ordered Si1.5Sn0.25Ge0.25C (P1); MACE-MPA-0 (machine-learned potential) (remark: doubtful: the cell and its end members may not have kept one structure); ΔE_mix vs. P21 Si3C2Ge and P21 Si3C2Sn: 6.017 meV/atom